Computed values

* CoPt4 intermetallic [I4/m]: MACE-MPA-0 (machine-learned potential) shear modulus (VRH average) 83.93 GPa, E_VRH 226.8 GPa, single-crystal elastic constant C11 348.7 GPa, single-crystal elastic constant C12 190.7 GPa, single-crystal elastic constant C13 219.8 GPa, single-crystal elastic constant C33 328.6 GPa
* In2P2S2Te3Se3 [P1]: PET-OMAD-S+D3(BJ) (machine-learned potential) (remark: doubtful: it relaxed to a cell whose proportions differ from the given one's by over 8%) shear modulus (VRH average) 14.51 GPa, E_VRH 37.10 GPa, highest zone-center phonon frequency of the computed cell 507.8 1/cm, alloy formation enthalpy from the P1 parent compounds InPSSe3 and InPSTe3 12.33 meV per atom, VRH Poisson's ratio 0.278, vL (polycrystal) 3.038 km s⁻¹
* V2Ru2CoPt3 intermetallic [Fmmm]: SevenNet-l3i5 (machine-learned potential) shear modulus (VRH average) 98.56 GPa, E_VRH 261.6 GPa, highest zone-center phonon frequency of the computed cell 252.8 1/cm, VRH Poisson's ratio 0.327, vL (polycrystal) 5.206 km s⁻¹, S-wave velocity of the polycrystalline material 2.638 km s⁻¹
* rubidium tungsten sulfide Rb3WS4 [I-43m]: PET-MAD-S 1.6 (machine-learned potential) shear modulus (VRH average) 7.69 GPa, E_VRH 19.50 GPa, single-crystal elastic constant C11 42.93 GPa, single-crystal elastic constant C12 -0.49 GPa, single-crystal elastic constant C44 3.16 GPa, highest zone-center phonon frequency of the computed cell 421.3 1/cm
* hafnium zirconium nitride Hf2ZrN2 [R-3m]: PET-MAD-S 1.6 (machine-learned potential) shear modulus (VRH average) 108.9 GPa, E_VRH 272.1 GPa, single-crystal elastic constant C11 326.0 GPa, single-crystal elastic constant C12 88.38 GPa, single-crystal elastic constant C13 115.0 GPa, single-crystal elastic constant C33 341.0 GPa
* HfZr2MoN4 [P3m1]: PET-OMat-S (machine-learned potential) shear modulus (VRH average) 112.5 GPa, E_VRH 293.1 GPa, single-crystal elastic constant C11 411.1 GPa, single-crystal elastic constant C12 154.7 GPa, single-crystal elastic constant C13 171.8 GPa, single-crystal elastic constant C33 410.0 GPa
* HfSi2GeO8 [Cmmm]: PET-OMAD-S (machine-learned potential) shear modulus (VRH average) 143.5 GPa, E_VRH 362.1 GPa, VRH Poisson's ratio 0.261, vL (polycrystal) 8.315 km s⁻¹, S-wave velocity of the polycrystalline material 4.727 km s⁻¹, Debye temperature from elastic constants 741.9 K
* TiNi3Pt intermetallic [Cm]: EAM (force field) shear modulus (VRH average) 47.34 GPa, E_VRH 129.6 GPa, highest zone-center phonon frequency of the computed cell 308.8 1/cm, alloy formation enthalpy from the I4/m parent compounds TiNi4 and TiPt4 -72.63 meV per atom, VRH Poisson's ratio 0.369, vL (polycrystal) 4.545 km s⁻¹
* indium gallium aluminum arsenide In2Ga3Al2As7 [R3m]: DFT-PBEsol shear modulus (VRH average) 35.16 GPa, E_VRH 89.33 GPa, single-crystal elastic constant C11 117.3 GPa, single-crystal elastic constant C12 41.10 GPa, single-crystal elastic constant C13 34.25 GPa, single-crystal elastic constant C33 129.4 GPa
* magnesium germanium nitride (MgGeN2) [R3m]: PET-OMat-S (machine-learned potential) shear modulus (VRH average) 68.88 GPa, E_VRH 174.6 GPa, single-crystal elastic constant C11 238.7 GPa, single-crystal elastic constant C12 84.54 GPa, single-crystal elastic constant C13 49.46 GPa, single-crystal elastic constant C33 283.7 GPa
* In2Zn2Ag2Te3Se3 [P1]: DFT-PBEsol shear modulus (VRH average) 17.20 GPa, E_VRH 46.35 GPa, highest zone-center phonon frequency of the computed cell 213.0 1/cm, alloy formation enthalpy from the Cm parent compounds AgZnInTe3 and AgZnInSe3 8.653 meV per atom, VRH Poisson's ratio 0.347, vL (polycrystal) 3.548 km s⁻¹
* antifluorite Li2S [Fm-3m]: PET-OMAD-S (machine-learned potential) shear modulus (VRH average) 31.25 GPa, E_VRH 73.42 GPa, single-crystal elastic constant C11 78.80 GPa, single-crystal elastic constant C12 17.05 GPa, single-crystal elastic constant C44 31.50 GPa, VRH Poisson's ratio 0.175